DFT results

W₂BaS₆ in C2/m by r2SCAN meta-GGA => volume 25.3 Å³/atom